HfO$_2$($\bar{1}$11) (monoclinic, hydroxylated, 2.3 terminal OH nm⁻² + 2.3 bridging OH nm⁻²), surface Hf atom (bonded to 6 O, and to O of the adsorbate; 1.9 Å below the adsorbate-free surface's top heavy atom) beside the adsorbed product of the step O-Hf(NEt2)3* + H2O → O-Hf(NEt2)2(OH)* + HNEt2 (earlier: Hf(NEt2)4 binds at O-H and loses NEt2 as HNEt2), coverage 0.76 per nm² by PBEsol ΔSCF on r2SCAN+rVV10 geometries (remark: its lab check passed, but had no case like this; its calibration, in a metal, may not carry over; the product may have lower forms; less sure for a transition metal in a compound) => core-level Hf 4f7/2 binding energy (from the vacuum level of the adsorbate-free surface, calibrated to one measured line) 20.93 eV
α-cristobalite SiO$_2$(101) surface with 4.9 single silanol groups per nm², Hf atom (in C6H20Hf2N3O3; bonded to 3 O, and to 2 O of the surface) of the adsorbed product of the step Hf-O-H* + Hf(NMe2)4 → Hf-O-Hf(NMe2)3* + HNMe2 (earlier: HfCl4 binds at O-H and loses Cl as HCl, then H2O replaces the grafted group's Cl with OH, releasing HCl (three times)), coverage 0.61 per nm² by HSE06 ΔSCF on r2SCAN+rVV10 geometries (remark: its lab check passed, but had no case like this; its calibration, in a metal, may not carry over; the product may have lower forms; less sure, as electrons probably drifted into a level that the hole pulls down; less sure for a transition metal in a compound) => core-level Hf 4f7/2 binding energy (from the vacuum level of the adsorbate-free surface, calibrated to one measured line) 22.47 eV
hydroxylated (1$\bar{1}$02) surface of α-Al$_2$O$_3$ with OH coverages of 4.1 nm⁻² (terminal) and 4.1 nm⁻² (bridging), Hf atom (in Cl3Hf; bonded to 3 Cl, and to 3 O of the surface) of the adsorbed product of the step O-H* + HfCl4 → O-HfCl3* + HCl, coverage 0.82 per nm² by r2SCAN ΔSCF on r2SCAN+rVV10 geometries (remark: its lab check passed, but had no case like this; its calibration, in a metal, may not carry over; the product may have lower forms; less sure for a transition metal in a compound) => core-level Hf 4f7/2 binding energy (from the vacuum level of the adsorbate-free surface, calibrated to one measured line) 22.54 eV
β-Si$_3$N$_4$(0001) (6.0 NH$_2$/nm², 6.0 NH/nm²), Hf atom (in H4HfN2; bonded to 2 N, and to 4 N of the surface) of the adsorbed product of the step N-H* + N-Hf(NH2)3* → (N)2Hf(NH2)2* + NH3 (earlier: HfCl4 binds at N-H and loses Cl as HCl, then NH3 replaces the grafted group's Cl with NH2, releasing HCl (three times)), coverage 0.67 per nm² by PBEsol ΔSCF on r2SCAN+rVV10 geometries (remark: its lab check passed, but had no case like this; its calibration, in a metal, may not carry over; the product may have lower forms; less sure for a transition metal in a compound) => core-level Hf 4f7/2 binding energy (from the vacuum level of the adsorbate-free surface, calibrated to one measured line) 19.07 eV